Compound	Case	Theory	Geometric thickness (center to center of the outermost atoms) [Å]	Mean radial displacement of the defect's first coordination shell (positive outward) [Å]	Maximum change in position of a host atom [Å]
Hf2Pt3S7Se3	neutral Pt on the Hf site (next to 1 S and 5 Se) in a sheet, supercell size: 30 atoms	GGA-PBEsol	3.432	-0.128	0.357